Calculated properties

Rb₂PbPuSe₄ [P2/m] by r²SCAN+rVV10 -> √⟨u²⟩ per Cartesian component for Rb at 298 K 0.141 Å, √⟨u²⟩ per Cartesian component for Pb at 298 K 0.123 Å, √⟨u²⟩ per Cartesian component for Pu at 298 K 0.092 Å, √⟨u²⟩ per Cartesian component for Se at 298 K 0.110 Å
Cu₂InF₆ [Pnnm] by r2SCAN meta-GGA -> √⟨u²⟩ per Cartesian component for Cu at 298 K 0.119 Å, √⟨u²⟩ per Cartesian component for In at 298 K 0.108 Å, √⟨u²⟩ per Cartesian component for F at 298 K 0.137 Å
KSb₄F₁₃ [I4̄] by r2SCAN meta-GGA -> √⟨u²⟩ per Cartesian component for K at 298 K 0.188 Å, √⟨u²⟩ per Cartesian component for Sb at 298 K 0.136 Å, √⟨u²⟩ per Cartesian component for F at 298 K 0.165 Å
ZnNiMnF6 [P-31c] by r²SCAN+U -> √⟨u²⟩ per Cartesian component for Zn at 298 K 0.089 Å, √⟨u²⟩ per Cartesian component for Ni at 298 K 0.082 Å, √⟨u²⟩ per Cartesian component for Mn at 298 K 0.084 Å, √⟨u²⟩ per Cartesian component for F at 298 K 0.103 Å
antiperovskite Nd₃InN [Pm3̄m] by r2SCAN meta-GGA -> √⟨u²⟩ per Cartesian component for Nd at 298 K 0.088 Å, √⟨u²⟩ per Cartesian component for In at 298 K 0.093 Å, √⟨u²⟩ per Cartesian component for N at 298 K 0.079 Å
Sr₂Ca₂As₂O [I4/mmm] by r²SCAN+rVV10 -> √⟨u²⟩ per Cartesian component for Sr at 298 K 0.098 Å, √⟨u²⟩ per Cartesian component for Ca at 298 K 0.091 Å, √⟨u²⟩ per Cartesian component for As at 298 K 0.087 Å, √⟨u²⟩ per Cartesian component for O at 298 K 0.091 Å
NiCr₃S₆ [R3̄] by r2SCAN meta-GGA -> √⟨u²⟩ per Cartesian component for Ni at 298 K 0.099 Å, √⟨u²⟩ per Cartesian component for Cr at 298 K 0.081 Å, √⟨u²⟩ per Cartesian component for S at 298 K 0.083 Å
Cu₂ScGaO₄ [P3̄m1] by r2SCAN meta-GGA -> √⟨u²⟩ per Cartesian component for Cu at 298 K 0.110 Å, √⟨u²⟩ per Cartesian component for Sc at 298 K 0.075 Å, √⟨u²⟩ per Cartesian component for Ga at 298 K 0.069 Å, √⟨u²⟩ per Cartesian component for O at 298 K 0.075 Å
Ca(HSeO₃)₂·H₂O [P1̄] by r2SCAN meta-GGA -> √⟨u²⟩ per Cartesian component for Ca at 298 K 0.098 Å, √⟨u²⟩ per Cartesian component for H at 298 K 0.178 Å, √⟨u²⟩ per Cartesian component for Se at 298 K 0.105 Å, √⟨u²⟩ per Cartesian component for O at 298 K 0.132 Å
LaPd₃S₄ [Pm3̄n] by r2SCAN meta-GGA -> √⟨u²⟩ per Cartesian component for La at 298 K 0.086 Å, √⟨u²⟩ per Cartesian component for Pd at 298 K 0.092 Å, √⟨u²⟩ per Cartesian component for S at 298 K 0.084 Å
MgAl2VO6 [P1] by r²SCAN+U -> √⟨u²⟩ per Cartesian component for Mg at 298 K 0.067 Å, √⟨u²⟩ per Cartesian component for Al at 298 K 0.060 Å, √⟨u²⟩ per Cartesian component for V at 298 K 0.055 Å, √⟨u²⟩ per Cartesian component for O at 298 K 0.064 Å
Tl2Mn2O7 [Fd-3m] by r²SCAN+U -> √⟨u²⟩ per Cartesian component for Tl at 298 K 0.086 Å, √⟨u²⟩ per Cartesian component for Mn at 298 K 0.056 Å, √⟨u²⟩ per Cartesian component for O at 298 K 0.077 Å
Sc3ZrN4 [Cmmm] by r2SCAN meta-GGA -> √⟨u²⟩ per Cartesian component for Sc at 298 K 0.054 Å, √⟨u²⟩ per Cartesian component for Zr at 298 K 0.050 Å, √⟨u²⟩ per Cartesian component for N at 298 K 0.060 Å
Gd₃MoO₇ [P2₁2₁2₁] by r²SCAN+U -> √⟨u²⟩ per Cartesian component for Gd at 298 K 0.070 Å, √⟨u²⟩ per Cartesian component for Mo at 298 K 0.059 Å, √⟨u²⟩ per Cartesian component for O at 298 K 0.088 Å
Gd3RuO7 [Cmc21] by r2SCAN meta-GGA -> √⟨u²⟩ per Cartesian component for Gd at 298 K 0.075 Å, √⟨u²⟩ per Cartesian component for Ru at 298 K 0.059 Å, √⟨u²⟩ per Cartesian component for O at 298 K 0.094 Å
BaCa₂Si₃O₉ [P1̄] by r2SCAN meta-GGA -> √⟨u²⟩ per Cartesian component for Ba at 298 K 0.092 Å, √⟨u²⟩ per Cartesian component for Ca at 298 K 0.089 Å, √⟨u²⟩ per Cartesian component for Si at 298 K 0.073 Å, √⟨u²⟩ per Cartesian component for O at 298 K 0.092 Å
CsTbSiS4 [P212121] by r²SCAN+rVV10 -> √⟨u²⟩ per Cartesian component for Cs at 298 K 0.163 Å, √⟨u²⟩ per Cartesian component for Tb at 298 K 0.104 Å, √⟨u²⟩ per Cartesian component for Si at 298 K 0.101 Å, √⟨u²⟩ per Cartesian component for S at 298 K 0.113 Å
Rb₃Li₂GaMo₄O₁₆ [I4̄2d] by r2SCAN meta-GGA -> √⟨u²⟩ per Cartesian component for Rb at 298 K 0.175 Å, √⟨u²⟩ per Cartesian component for Li at 298 K 0.149 Å, √⟨u²⟩ per Cartesian component for Ga at 298 K 0.133 Å, √⟨u²⟩ per Cartesian component for Mo at 298 K 0.137 Å, √⟨u²⟩ per Cartesian component for O at 298 K 0.168 Å
Na₂AgAs [Cmcm] by r2SCAN meta-GGA -> √⟨u²⟩ per Cartesian component for Na at 298 K 0.160 Å, √⟨u²⟩ per Cartesian component for Ag at 298 K 0.128 Å, √⟨u²⟩ per Cartesian component for As at 298 K 0.116 Å
CaHf(AsO₄)₂ [I4̄m2] by r2SCAN meta-GGA -> √⟨u²⟩ per Cartesian component for Ca at 298 K 0.069 Å, √⟨u²⟩ per Cartesian component for Hf at 298 K 0.062 Å, √⟨u²⟩ per Cartesian component for As at 298 K 0.061 Å, √⟨u²⟩ per Cartesian component for O at 298 K 0.089 Å
WCo3 [Pmmn] by r2SCAN meta-GGA -> √⟨u²⟩ per Cartesian component for W at 298 K 0.056 Å, √⟨u²⟩ per Cartesian component for Co at 298 K 0.061 Å
NiTi₄(PO₄)₆ [R3̄] by r²SCAN+U -> √⟨u²⟩ per Cartesian component for Ni at 298 K 0.080 Å, √⟨u²⟩ per Cartesian component for Ti at 298 K 0.066 Å, √⟨u²⟩ per Cartesian component for P at 298 K 0.067 Å, √⟨u²⟩ per Cartesian component for O at 298 K 0.097 Å
Ca₁₂Be₁₇O₂₉ [F4̄3m] by r2SCAN meta-GGA -> √⟨u²⟩ per Cartesian component for Ca at 298 K 0.073 Å, √⟨u²⟩ per Cartesian component for Be at 298 K 0.078 Å, √⟨u²⟩ per Cartesian component for O at 298 K 0.076 Å
Y₃GaS₆ [Cmc2₁] by r2SCAN meta-GGA -> √⟨u²⟩ per Cartesian component for Y at 298 K 0.088 Å, √⟨u²⟩ per Cartesian component for Ga at 298 K 0.091 Å, √⟨u²⟩ per Cartesian component for S at 298 K 0.091 Å